DFT results

| compound | symmetry | system | functional | result |
|---|---|---|---|---|
| VTaCSi | R3m, rhombohedral | +2.4% (0001) biaxial strain | AM05 | average DOS within approximately ±0.2 eV of the Fermi level 0.824 states/eV per atom; ⟨vF⟩ 3.698 10⁵ m/s; strain energy 10.91 meV atom⁻¹; average of the two in-plane principal stresses (tension taken as positive) 5.703 GPa |
| ZrV2HfSi4 | Pmm2, orthorhombic | pressure: 4 GPa | DFT-r2SCAN | average DOS within approximately ±0.2 eV of the Fermi level 0.419 states/eV per atom |